Simulation summary

1. Cs3Mn2Cl8 (space group R-3m): r2SCAN+U+rVV10 E_f -1.8 eV per atom
2. B1 AlN, non-spin-polarized: DFT (r2SCAN) E_f -1.5 eV per atom [experiment: AlN (hexagonal, P63mc): formation enthalpy = -318 kJ/mol (298 K)]
3. Th2HgPb5 (space group Pbam): DFT (r2SCAN) E_f -0.3 eV per atom
4. Hf2Nb2C3 (space group R-3m): DFT (r2SCAN) E_f -0.9 eV per atom